[r2SCAN meta-GGA] LaScNi2Si2 (P-3m1): mean interband ε2 from 800 to 2500 nm = 19
[r2SCAN meta-GGA] Ba2Zn3Al4Si (P-4m2): electrons per atom (filled shells, Ba 5p) = 5.9, band centre from the Fermi level (filled shells, Ba 5p) = -13.29 eV, electrons per atom (filled shells, Zn 3d) = 10, band centre from the Fermi level (filled shells, Zn 3d) = -7.38 eV, electrons per atom (filled shells, Al 3p) = 2.8, band centre from the Fermi level (filled shells, Al 3p) = -2.58 eV
[r2SCAN+U] monoclinic TiCu3O4 (P2/m): field gradient Vzz (Ti) = -3.51 ×10²¹ V/m², field gradient's asymmetry (Ti) = 0.45, quadrupole coupling size (Ti) = 21.0 MHz, highest NQR line (Ti) = 4.40 MHz
[r2SCAN+rVV10] tetragonal BiZrY (P4/nmm): magnetic moment = 0.2 μB/atom